DFT results

At the PET-OMat-S (machine-learned potential) level, Ni5CoSi2Ge (Amm2) shows a formation energy from the elements of -0.41 eV/atom.
According to PBEsol, Ba2ZrSnSe6 (P4/mmm) has a formation energy from the elements of -1.22 eV/atom.
According to r2SCAN+D3(BJ)-ATM, Sn3S2Se4 (C2/m) has a formation energy from the elements of -0.49 eV/atom.
At the PBEsol level, tetragonal CaCd2HfSn4 (No. 123) shows a formation energy from the elements of -0.28 eV/atom.
According to SevenNet-l3i5 (machine-learned potential), orthorhombic PdRuSi2 (No. 26) has a formation energy from the elements of -0.61 eV/atom.
At the PBE level, monoclinic ordered Hf0.5Zr0.5O2 (No. 11) shows a formation energy from the elements of -3.47 eV/atom.
According to PBE, trigonal ordered Mg0.5Zn0.5O (No. 156) (ordering with P3m1 symmetry, 33% of pairs unlike) has a formation energy from the elements of -2.05 eV/atom.
According to PBEsol, tetragonal ClCsFRb (No. 123) has a formation energy from the elements of -2.24 eV/atom.
At the r2SCAN level, rhombohedral AlCdInO4 (No. 160) shows a formation energy from the elements of -2.12 eV/atom.
At the r2SCAN+rVV10 level, tetragonal Lu2PbPd2 (No. 127) shows a formation energy from the elements of -0.87 eV/atom.
At the PBE level, NbVSi2 (Cmmm) shows a formation energy from the elements of -0.30 eV/atom.
According to LDA, monoclinic ordered Ge0.5Si0.5O2 (No. 5) (remark: doubtful: it includes the strain energy of another functional's geometry) has a formation energy from the elements of -2.42 eV/atom.
According to r2SCAN, monoclinic Re2TaV (No. 10) (remark: doubtful: it includes the strain energy of another functional's geometry) has a formation energy from the elements of -0.27 eV/atom.
At the SevenNet-0 (machine-learned potential) level, NbZrO4 (P-4m2) shows a formation energy from the elements of -2.81 eV/atom.
At the LDA level, WZrSe4 (P-6m2) (remark: doubtful: it includes the strain energy of another functional's geometry) shows a formation energy from the elements of -0.83 eV/atom.
According to PBEsol, hexagonal Cd2InO5Y (No. 194) has a formation energy from the elements of -1.92 eV/atom.
In experiments on SnO2 (tetragonal, P42/mnm), the formation enthalpy is -580.7 kJ/mol (298 K). At the LDA level, trigonal tin dioxide (No. 152) shows a formation energy from the elements of -1.62 eV/atom.
At the PBE level, tetragonal ordered Hg0.5Zn0.5S0.5Te0.5 (No. 115) shows a formation energy from the elements of -0.34 eV/atom.
According to r2SCAN, Sc2InGaS6 (R3) has a formation energy from the elements of -1.40 eV/atom.
According to AM05, In4PAs3 (R3m) (remark: doubtful: it includes the strain energy of another functional's geometry) has a formation energy from the elements of -0.20 eV/atom.
According to PBE, tetragonal AgBiGe2P4 (No. 82) has a formation energy from the elements of 0.09 eV/atom.
At the SevenNet-l3i5 (machine-learned potential) level, tetragonal HfMg3O9Sn2 (No. 123) shows a formation energy from the elements of -1.85 eV/atom.
According to PET-OMat-S (machine-learned potential), monoclinic ordered PtSSe0.5Te0.5 (No. 6) (remark: doubtful: it includes the strain energy of another functional's geometry) has a formation energy from the elements of -0.23 eV/atom.
At the PBE level, LaYS3 (P3m1) shows a formation energy from the elements of -2.08 eV/atom.
According to PBE, hexagonal N2WZr (No. 187) (remark: doubtful: it includes the strain energy of another functional's geometry) has a formation energy from the elements of -0.94 eV/atom.
According to SevenNet-0 (machine-learned potential), trigonal SSeTeZn3 (No. 156) has a formation energy from the elements of -0.63 eV/atom.
At the PET-OMAD-S (machine-learned potential) level, LuCuS2 (P3m1) shows a formation energy from the elements of -1.30 eV/atom.
According to rev-vdW-DF2, tetragonal MgO2Sn (No. 99) has a formation energy from the elements of -1.96 eV/atom.
According to revPBE, TiW (P4/mmm) (remark: doubtful: it includes the strain energy of another functional's geometry) has a formation energy from the elements of 0.15 eV/atom.
According to PBE, orthorhombic Co3Pd (No. 65) has a formation energy from the elements of 0.09 eV/atom.
At the r2SCAN level, orthorhombic Cr3MoO12 (No. 25) shows a formation energy from the elements of -1.60 eV/atom.
According to PET-OMat-S (machine-learned potential), hexagonal Co6Ge5SnZr (No. 187) has a formation energy from the elements of -0.29 eV/atom.